* elementary step CH2CO* + * → CH2* + CO* on Ru(10-15): non-spin-polarized r²SCAN+rVV10//rev-vdW-DF2 in VASP (remark: the same calculation in rev-vdW-DF2 missed its lab check; these minima needn't be the lowest) activation barrier of the forward step, referenced to the local minimum just before the saddle point 0.248 eV, barrier of the reverse reaction from the nearest minimum on the product side of the transition state 1.122 eV